Computed values

Formula & Symmetry & System & Method & Result \\
\hline
ilmenite-type MgSnO$_{3}$ & - & - & r2SCAN & shear modulus G 84.6 GPa; Young's modulus 216 GPa \\
HfAl$_{4}$C$_{4}$ & #164 & beryllium at an interstitial site & r2SCAN & binding energy (BE) of one additional Be atom 0.87 eV; volume change on inserting one Be atom 3.0 Å³; Be-induced change in net cell magnetic moment (one atom added) 0.00 μ_B \\
Nb$_{6}$AlSn & #200 & (210) slab & r2SCAN & surface energy per unit area 2.07 J m⁻² \\
Rh$_{3}$Se$_{8}$ & #148 & (10-11) slab & r²SCAN+rVV10 & surface energy per unit area 0.91 J m⁻² \\